compound, symmetry, system, theory, remark, result
Ni3Sb2Sn2, #8, -, r2SCAN, -, E_form -0.2 eV atom⁻¹
P4Rh4S3Se, #146, -, PBEsol, -, "harmonic average of the effective mass of holes over crystal directions 0.413 m_e; median energy of optical transitions 3.284 eV; energy of mixing ΔE_mix (reference states: RhPSe and RhPS, both in space group P213) 10.90 meV/atom"
C2KNa, #62, -, r2SCAN, -, mean atomic volume 19 Å³ per atom
Cd2HgS2Se, Cmc21, -, mBEEF, -, mean atomic volume 27 Å³ per atom
Ti6MnP2, P31m, "W substituting for Ti (12-fold site), 1 in 18", HSE06, "doubtful: the cells may differ in a second way, such as a distortion that only some of them made, so their differences needn't come from the stated change", ΔE_sub 0.1 eV
TaWSi2C4, Cm, -, r2SCAN, -, calculated energy gap 0.0 eV
La2CoAlO6, R-3, "(11-20) surface, 5.4 Å film", EV93, -, total magnetic moment per atom 0.2 μ_B/atom
Fe3Ge, Pm-3m, "Si substituting for Fe, 1 in 24", PBEsol, -, average distance from the dopant site to its 12 nearest neighbors 2.524 Å; ΔV/V (per-atom volumes) -1.086 %